[MACE-MPA-0 (machine-learned potential)] SnSi2O6 (space group C2): ΔH_mix relative to SiO2 (P3221) and SnO2 (P3221) = 5.022 meV/atom